crystal & symmetry & system & theory & remark & result \\
\hline
AgRh₄Ti₅ & P4/mmm & - & r²SCAN+rVV10 & - & formation energy per atom -0.61 eV/atom \\
AgCu & P4/nmm & on the lattice of RhCu & LDA & doubtful & average electron speed at the Fermi level 10.23 10⁵ m/s \\